First-principles data

[PBEsol+DMFT] RbCoCl3 (space group P63/mmc): largest lasting moment of a d shell in the paramagnet = 2.850 μB, largest instantaneous moment of a d shell = 2.877 μB